Computed values

At the HSE06 level, a nearest-neighbor Hf_Al–N_O pair in sapphire (Al2O3) (charge +1, spin 1/2, about C1 symmetry, nucleus: Al with 5 O at 1.81 to 2.04 Å and 1 N at 1.93 Å, 1.93 Å from the atom with the most spin) (remark: the isotropic part lacks core polarization) shows a smallest-magnitude principal value of the ²⁷Al hyperfine tensor of -20.2 MHz, an intermediate-magnitude principal value of the ²⁷Al hyperfine tensor of -24.1 MHz and a largest-magnitude principal component of A(²⁷Al) of -24.2 MHz.
According to HSE06, Ge on Al's site next to Hf on Al's site in wurtzite AlN (P63mc) (charge +1, spin 1/2, about C1 symmetry, nucleus: Al with 4 N at 1.87 to 1.90 Å, 3.15 Å from the atom with the most spin) (remark: this charge is never the stable one; the isotropic part lacks core polarization) has a smallest-magnitude principal value of the ²⁷Al hyperfine tensor of 16.7 MHz, an intermediate-magnitude principal value of the ²⁷Al hyperfine tensor of 17.1 MHz and a largest-magnitude principal component of A(²⁷Al) of 21.3 MHz.
At the HSE06 level, Al_Ge in α-quartz GeO2 (P3_121, #152) (charge +1, spin 1, about C2 symmetry, nucleus: Al with 4 O at 1.68 to 1.84 Å, part of the defect, 1.84 Å from the atom with the most spin) (remark: the isotropic part lacks core polarization) shows a smallest-magnitude principal value of the ²⁷Al hyperfine tensor of -23.7 MHz, an intermediate-magnitude principal value of the ²⁷Al hyperfine tensor of -24.3 MHz and a largest-magnitude principal component of A(²⁷Al) of -26.4 MHz.